Simulation summary

Within DFT (r2SCAN), α-Zr(SO4)2 is found to have an incompressibility of 83 GPa.
Sc6Zr2O (space group No. 164) was studied in DFT (r2SCAN), where its incompressibility equals 76 GPa.